[ωB97X-D3(BJ)] the gas-phase reaction HfCp2Cl2 + SiH3OSiOSiH3 → Hf(SiCl(OSiH3)2)Cp2Cl, second reactant: a molecular model of a twofold Si, which is a silylene; surface modeled: silica: entropy of activation at 298 K and 1 bar (singlet pathway, from separated reactants) = -195.8 J/(mol K), ZPE correction to the singlet barrier height measured from the isolated reactants = 3.3 kJ/mol